rigid-ion Morse (force field) predicts that GeSi3O8 (C2) (-0.75% biaxial strain in the (001) plane) has an elastic strain energy of 0.211 meV per atom and an average in-plane stress (tensile positive) of -0.327 GPa.

rigid-ion Morse (force field) gives monoclinic Ge3SiO8 (C2/m) (+1.5% shear strain between [100] and [010]) an elastic strain energy of 1.030 meV per atom and a shear stress τ of 2.409 GPa.

DFT-PBE gives cubic RbO4Cl (F-43m) (-1.2% biaxial strain in the (001) plane) an elastic strain energy of 0.539 meV per atom and an average in-plane stress (tensile positive) of -0.272 GPa.

MACE-MPA-0 (machine-learned potential) predicts that tetragonal ZrNb2CN2 (I4/mmm) (-1.5% biaxial strain in the (110) plane) has an elastic strain energy of 10.85 meV per atom and an average in-plane stress (tensile positive) of -10.41 GPa.

DFT-PBE predicts that Ga3Al2As3Sb2 (I-4m2) (-0.75% uniaxial strain along [110]) has an elastic strain energy of 0.317 meV per atom and a σ (uniaxial, tension positive) of -0.480 GPa.

MACE-MPA-0 (machine-learned potential) predicts that orthorhombic MgSiN2 (Pna21) (+1.2% shear strain between [001] and [010]) has an elastic strain energy of 0.563 meV per atom and a shear stress τ of 1.387 GPa.

PET-OMat-S (machine-learned potential) gives trigonal Si6CGe5 (P3m1) (+0.8% biaxial strain in the (0001) plane) an elastic strain energy of 1.346 meV per atom and an average in-plane stress (tensile positive) of 1.361 GPa.

rev-vdW-DF2 gives Sn2GeSe6 (P-31m) (-1.2% biaxial strain in the (0001) plane) an elastic strain energy of 2.932 meV per atom and an average in-plane stress (tensile positive) of -1.531 GPa.

DFT-PBEsol gives tetragonal CdHgTe2 (P-4m2) (-2% uniaxial strain along [100]) an elastic strain energy of 1.649 meV per atom and a σ (uniaxial, tension positive) of -0.775 GPa.

CHGNet 0.3.0+D3(BJ) (machine-learned potential) gives trigonal InAsO4 (P3_121) (+2.4% biaxial strain in the (0001) plane) an elastic strain energy of 2.491 meV per atom and an average in-plane stress (tensile positive) of 0.768 GPa.

SevenNet-0+D3(BJ) (machine-learned potential) predicts that rhombohedral Sb2STe2 (R3m) (+0.75% biaxial strain in the (0001) plane) has an elastic strain energy of 0.421 meV per atom and an average in-plane stress (tensile positive) of 0.299 GPa.

DFT-PBEsol gives In5P4As (R3m) (+2.25% shear strain between [0001] and [1-100]) an elastic strain energy of 1.126 meV per atom and a shear stress τ of 0.605 GPa.

MACE-MPA-0+D3(BJ) (machine-learned potential) gives monoclinic Ti3VO8 (Cm) (-1% biaxial strain in the (001) plane) an elastic strain energy of 2.076 meV per atom and an average in-plane stress (tensile positive) of -2.776 GPa.

PET-OMAD-S+D3(BJ) (machine-learned potential) gives rhombohedral Ag2TaNbO6 (R3) (+1% biaxial strain in the (11-20) plane) an elastic strain energy of 1.544 meV per atom and an average in-plane stress (tensile positive) of 2.199 GPa.

DFT-r2SCAN predicts that monoclinic Cd2ZnSSe2 (Cm) (+2% biaxial strain in the (100) plane, other dimensions held) (remark: doubtful) has an elastic strain energy of 7.236 meV per atom.

DFT-PBEsol gives a 2D form of MoSSe (+1% biaxial strain in its plane) an elastic strain energy of 2.527 meV per atom and an average in-plane stress σ2D (+ tensile, − compressive) of 1.507 N/m.

PET-OMAD-S (machine-learned potential) gives a sheet of TaMoS4 (+1.6% biaxial strain in its plane) an elastic strain energy of 6.694 meV per atom and an average in-plane stress σ2D (+ tensile, − compressive) of 2.176 N/m.

DFT-PBE predicts that rhombohedral PbHfO3 (R3m) (+2% biaxial strain in the (0001) plane) has an elastic strain energy of 9.394 meV per atom and an average in-plane stress (tensile positive) of 5.278 GPa.

PET-OMAD-S (machine-learned potential) predicts that monoclinic ZrTi2N3 (P2/m) (+2.4% uniaxial strain along [010]) has an elastic strain energy of 5.864 meV per atom and a σ (uniaxial, tension positive) of 7.693 GPa.

PET-OMat-S+D3(BJ) (machine-learned potential) gives Bi3TeSe2 (P-3m1) (+3% biaxial strain in the (0001) plane, other dimensions held) an elastic strain energy of 13.87 meV per atom and an average in-plane stress (tensile positive) of 2.383 GPa.

SevenNet-0 (machine-learned potential) gives Sc2InGaO6 (R3) (-2% uniaxial strain along [0001]) an elastic strain energy of 2.493 meV per atom and a σ (uniaxial, tension positive) of -3.346 GPa.

DFT-PBE predicts that tetragonal HfTi2Si2 (I4/mmm) (+2.4% biaxial strain in the (110) plane, other dimensions held) (remark: doubtful) has an elastic strain energy of 18.47 meV per atom.

PET-OMat-S (machine-learned potential) predicts that L11 NiCu (R-3m) (-2% biaxial strain in the (0001) plane) has an elastic strain energy of 11.47 meV per atom and an average in-plane stress (tensile positive) of -8.608 GPa.

revPBE predicts that In4GaAlN6 (Cm) (+2% uniaxial strain along [001], other dimensions held) has an elastic strain energy of 3.909 meV per atom and a σ (uniaxial, tension positive) of 4.200 GPa.

SevenNet-l3i5 (machine-learned potential) gives orthorhombic GaAlP2 (Pmc2_1) (+2.4% uniaxial strain along [001]) an elastic strain energy of 5.507 meV per atom and a σ (uniaxial, tension positive) of 3.552 GPa.

r2SCAN+rVV10 gives BAs (P63/mmc) (+3% biaxial strain in the (0001) plane) an elastic strain energy of 43.40 meV per atom and an average in-plane stress (tensile positive) of 11.70 GPa.

PET-OMat-S (machine-learned potential) gives orthorhombic Nb3W4Mo (Cmm2) (-2% biaxial strain in the (001) plane) an elastic strain energy of 16.87 meV per atom and an average in-plane stress (tensile positive) of -8.434 GPa.

MACE-MPA-0 (machine-learned potential) gives tetragonal NaBaZrBiO6 (P4/nmm) (-1% uniaxial strain along [110]) an elastic strain energy of 1.204 meV per atom and a σ (uniaxial, tension positive) of -2.577 GPa.

r2SCAN+D3(BJ)-ATM predicts that monoclinic GaAlO3 (+3.6% biaxial strain in the (010) plane) has an elastic strain energy of 31.44 meV per atom and an average in-plane stress (tensile positive) of 13.39 GPa.

rVV10 predicts that monoclinic WMoTe4 (P2_1/m) (+1.2% biaxial strain in the (001) plane) (remark: doubtful) has an elastic strain energy of 2.886 meV per atom.

PET-OMAD-S (machine-learned potential) predicts that orthorhombic Li8SiGeO8 (Amm2) (+1.6% uniaxial strain along [010]) has an elastic strain energy of 1.025 meV per atom and a σ (uniaxial, tension positive) of 2.244 GPa.

DFT-PBEsol gives rhombohedral ZnGeN2 (R3m) (+1.6% biaxial strain in the (0001) plane) an elastic strain energy of 6.267 meV per atom and an average in-plane stress (tensile positive) of 5.489 GPa.